Computed values

r2SCAN+rVV10 predicts that a neutral Al vacancy in rhombohedral BiAlO3 (R3c) (Al-rich) has an E<sub>form</sub> of 11.19 eV.
DFT-r2SCAN gives tantalum beryllium boride (Ta<sub>4</sub>BeB<sub>3</sub>) (Pmm2) a K<sub>0</sub> of 275 GPa.
r2SCAN+rVV10 gives copper magnesium gallium sulfide (CuMg<sub>2</sub>GaS<sub>4</sub>) (Pmn2<sub>1</sub>) a cell volume per atom of 20.4 Å3/atom.
r2SCAN+rVV10 gives lanthanum ruthenium chloride (La<sub>4</sub>Ru<sub>2</sub>Cl) (R-3m) a mass density of 6.55 g cm⁻³, an atomization energy per atom of 5.28 eV atom⁻¹ and a density of states at the Fermi energy of 0.467 per eV per atom.
DFT-HSE06 predicts that zinc tantalum oxide (Zn<sub>4</sub>Ta<sub>2</sub>O<sub>9</sub>) (P-3c1) has a calculated minimum vertical gap between the valence and conduction bands of 4.87 eV and a calculated band gap including spin-orbit coupling of 4.77 eV.
r2SCAN+rVV10 gives Cd2Pb2Sb3 (C2/m) an elongation of the equilibrium crystal habit of 1.13, an equilibrium crystal shape (ECS) flatness of 1.05, a surface area fraction of the dominant form on the equilibrium crystal shape of 37 %, an area-averaged γ of the equilibrium crystal shape (ECS) of 0.478 J m⁻², an E<sub>f</sub> of a 5 nm nanoparticle of 0.064 eV atom⁻¹ and an equilibrium crystal shape (ECS) sphericity Ψ of 0.92.
r2SCAN+rVV10 predicts that the (100) surface of LaOS (Cmce) has an E<sub>surf</sub> of 0.85 J m⁻².
r2SCAN+rVV10 gives barium hafnium oxide (Ba<sub>4</sub>HfO<sub>6</sub>) (R-3c) a net magnetic moment μ of 0.00 μ_B/atom.
DFT-r2SCAN predicts that the (332) facet of molybdenum silicide (Mo<sub>2</sub>Si) (I4/mcm) has a work function φ of 4.38 eV.
r2SCAN with the RPA's correction predicts that a neutral V<sub>N</sub> center in indium aluminum nitride (In<sub>2</sub>AlN<sub>3</sub>) (Cmc2<sub>1</sub>) has a formation energy of a neutral N vacancy including the random phase approximation correction of 2.05 eV.
DFT-r2SCAN predicts that the (10-12) facet of Li<sub>2</sub>Sc<sub>3</sub>Pt<sub>3</sub> intermetallic (P6<sub>3</sub>/mcm) has an E<sub>surf</sub> of 1.20 J m⁻².
DFT-HSE06 predicts that barium strontium molybdenum nitride (Ba<sub>7</sub>Sr<sub>5</sub>Mo<sub>4</sub>N<sub>16</sub>) (P2<sub>1</sub>) has a calculated band gap of 3.07 eV.